Computed values

Compound	Space group	Theory	Computed Eg (direct) [eV]
orthorhombic BiAc₄O₄Br	Cmmm, No. 65	r2SCAN+rVV10	2.06